Simulation summary

| Formula | System | Method | Calculated smallest direct gap [eV] |
|---|---|---|---|
| RbIn₄I₅ | (100)-oriented film, about 11 Å thick ({310} on the underlying cubic axes), with Li for the outermost In | HSEsol | 2.539 |